Simulation summary

amorphous Ga-Zn oxide (Ga:Zn = 1:2), O atom (bonded to 1 Ga and 3 Zn at 1.87 to 2.05 Å), defect-free, quenched sample 5 / HSE06 on r²SCAN geometries (remark: such values missed their lab check; a learned potential made the glass) / ¹⁷O quadrupolar coupling constant C_Q: -3.30 MHz
amorphous In-Ga-Zn oxide (In:Ga:Zn = 4:1:1), O atom (bonded to 4 In; to 3 In without the defect; 3.32 Å from the defect) at an O vacancy holding one H (charge -1; as H on metal; the missing O was bonded to 4 In; nearest metals In at 1.6 Å, In at 2.0 Å, In at 2.3 Å, In at 2.7 Å and In at 3.8 Å) / HSE06 on r²SCAN geometries (remark: such values missed their lab check; a learned potential made the glass; it may ionize in a larger cell; metals trap two of the electrons, and in HSE06 such forms are almost never as stable as charge +1) / ¹⁷O quadrupolar coupling constant C_Q: 2.70 MHz
Ga-Zn-O in the amorphous phase (Ga:Zn at. ratio 2:1), O atom (bonded to 2 Ga and 1 Zn; 2.93 Å from the defect) at an O vacancy holding one H (charge -1; as H on metal; the missing O was bonded to 2 Ga and 2 Zn; nearest metals Ga at 1.6 Å, Ga at 2.1 Å, Zn at 2.4 Å, Zn at 3.3 Å and Zn at 3.4 Å) / r2SCAN meta-GGA (remark: such values missed their lab check; a learned potential made the glass; metals trap two of the electrons; includes a lasting rearrangement of the glass) / ¹⁷O quadrupolar coupling constant C_Q: 5.53 MHz / quadrupolar asymmetry parameter ηQ: 0.18
amorphous indium gallium zinc oxide with an atomic ratio of In:Ga:Zn = 5:1:6, O atom (bonded to 2 In and 2 Zn at 1.97 to 2.19 Å), defect-free, quenched sample 6 / HSE06 on r²SCAN geometries (remark: such values missed their lab check; a learned potential made the glass; the sign means little, as η is near 1) / ¹⁷O quadrupolar coupling constant C_Q: -2.69 MHz
amorphous indium gallium zinc oxide with an atomic ratio of In:Ga:Zn = 1:4:1, O atom (bonded to 2 In, 1 Ga and 1 Zn; 3.29 Å from the defect) at interstitial H (charge -1; as a hydroxyl; nearest metals Ga at 2.4 Å, Ga at 2.5 Å, Ga at 2.6 Å, Ga at 3.0 Å and In at 3.1 Å) / HSE06 on r²SCAN geometries (remark: such values missed their lab check; a learned potential made the glass; metals trap two of the electrons, and in HSE06 such forms are almost never as stable as charge +1; the sign means little, as η is near 1) / ¹⁷O quadrupolar coupling constant C_Q: 2.01 MHz
In-Ga-O in the amorphous phase (In:Ga at. ratio 1:2), O atom (neighbours Ga at 1.84 Å (which has 4 O), Ga at 1.90 Å (4 O), Ga at 1.93 Å (4 O); 3.87 Å from the defect) at an O vacancy (charge +2; the missing O was bonded to 2 In and 1 Ga; nearest metals Ga at 2.2 Å, In at 2.5 Å, Ga at 2.5 Å, In at 2.9 Å and In at 3.5 Å) / LAK on r²SCAN geometries (remark: such values missed their lab check; a learned potential made the glass) / ¹⁷O quadrupolar coupling constant C_Q: 5.63 MHz / quadrupolar asymmetry parameter ηQ: 0.25
a-InGaZnO4 at a low density of 4.75 g/cm³, O atom (bonded to 1 In and 3 Zn; 2.50 Å from the defect) at an O vacancy holding one H (charge -1; as H on metal; the missing O was bonded to 3 In; nearest metals In at 1.7 Å, In at 1.7 Å, In at 2.2 Å, Zn at 3.1 Å and Zn at 3.3 Å) / r2SCAN meta-GGA (remark: such values missed their lab check; a learned potential made the glass; it may ionize in a larger cell; metals trap two of the electrons, and in HSE06 such forms are almost never as stable as charge +1) / ¹⁷O quadrupolar coupling constant C_Q: 2.55 MHz / quadrupolar asymmetry parameter ηQ: 0.77
Ga-Zn-O in the amorphous phase (Ga:Zn at. ratio 1:1), O atom (bonded to 2 Ga and 2 Zn at 1.90 to 2.27 Å), defect-free, quenched sample 7 / HSE06 on r²SCAN geometries (remark: such values missed their lab check; a learned potential made the glass) / ¹⁷O quadrupolar coupling constant C_Q: -3.44 MHz